Formula; Case; Functional; C–H separation at the saddle point for the bond that breaks [angstrom]; Lower limit of the transition-state imaginary frequency [cm-1]; Zero-point vibrational energy (ZPVE) correction to the transition-state energy vs separated reactants [eV]
clean Cu(111) surface; "reaction SiPh(OMe)3 → C9H13O3Si* + H* (by C-H scission; SiPh(OMe)3 = trimethoxy(phenyl)silane), slab cell with a surface area of 1.48 nm²"; r2SCAN+rVV10; 1.68; 1049; -0.20